| Crystal | Space group | Method | Number of electrons in occupied 4d states per Ag atom | Occupied Ag 4d band center relative to the Fermi level [eV] |
|---|---|---|---|---|
| Y3Mg3PtCuAg | P-6 | DFT (r2SCAN) | 9.8 | -5.34 |